Simulation summary

an O vacancy holding one H in amorphous In-Ta oxide (In:Ta = 5:1), mean over sites, Fermi level at the conduction band minimum, against ½O2 and ½H2 by DD-PBE0 (remark: a learned potential made the glass; not checked against measurements; single trapped electrons weren't searched, and may be lower in hybrids; at some sites another trap is over 1 eV lower) → formation energy (charge -1) 4.30 eV
polar orthorhombic (Pca21) Hf0.5Zr0.5O2 with Sn on 6.25% of the cation sites, clamped to the polar phase's (111) plane at 0% biaxial strain, in its own lowest orientation, one quasi-random Hf15Zr15Sn2O64 cell by r2SCAN+rVV10 → effective coordination number of O 3.4, mean bond length of O 2.136 Å
a single Na adatom on monolayer MoSe2 by r2SCAN+rVV10 (remark: this method missed its lab check on barriers; may depend on the cell and k-mesh) → hopping diffusion barrier in the easiest direction 0.108 eV
amorphous ternary oxide containing gallium and zinc in a mole ratio of 5 to 1, O atom (bonded to 3 Ga; to 3 Ga and 1 Zn without the defect; 2.61 Å from the defect) at an O vacancy holding two H (charge +2; as one H on metal and a hydroxyl; the missing O was bonded to 3 Ga; nearest metals Ga at 1.6 Å, Ga at 2.6 Å, Ga at 3.0 Å, Ga at 3.3 Å and Ga at 3.3 Å) by HSE06 on r2SCAN geometries (remark: such values missed their lab check; a learned potential made the glass) → quadrupole coupling C_Q of ¹⁷O 5.98 MHz
amorphous Al2O3 surface with OH at an areal density of 7.2 nm⁻², reacted Hf(NEt2)4 (turned into C16H41HfN4 (with H from the slab, on O)), θ = 0.45 nm⁻² by r2SCAN on r2SCAN+rVV10 geometries (remark: one small patch, and a learned potential made the glass; the surface is metastable, as it has a lower form; other products may be lower) → shift of the vacuum level by the adsorbate (relative to the adsorbate-free surface) -0.25 eV
*HCHO → *CH2 + *O on Ir(111) predosed with chlorine to 7.8 atoms nm⁻², supercell area of 1.03 nm² by rev-vdW-DF2 (remark: the barrier may be too high, as the path starts above the reactants' lowest state; the search may have missed a lower arrangement of the layer; a lower path, on which other bonds change too, may exist) → C-O distance in the transition state (breaking bond) 2.21 Å, magnitude of the transition state's imaginary frequency (rigid slab) 338 cm-1, net Bader charge on the adsorbate in the transition state -0.65 e, zero-point correction to the forward barrier -0.09 eV
amorphous InGaZnO_x (In/Ga/Zn molar ratio 3/2/1), O atom (bonded to 3 In and 1 Ga; 3.75 Å from the defect) at interstitial H (charge -1; as H on metal; nearest metals In at 1.8 Å, In at 2.2 Å, Zn at 2.8 Å, In at 3.2 Å and Ga at 3.4 Å) by LAK on r2SCAN geometries (remark: such values missed their lab check; a learned potential made the glass; usually not the lowest form at this charge) → quadrupole coupling C_Q of ¹⁷O 3.21 MHz
the reaction WCl6* → WCl5* + Cl* on Si-terminated tetragonal WSi2(112) precovered with 18.5 W per nm², 1.24 nm² cell by harmonic transition-state theory on rev-vdW-DF2 (remark: this method missed its lab check on clean surfaces' barriers; the layer is metastable; only an estimate, as no saddle converged) → log10 of the reaction probability per collision from the gas (300 °C) 0.0